We ran r2SCAN with HSE06's shift on amorphous In60Sn24Si16 oxide (remark: a learned potential made the glass) and found that its n (λ = 633 nm) is 1.993.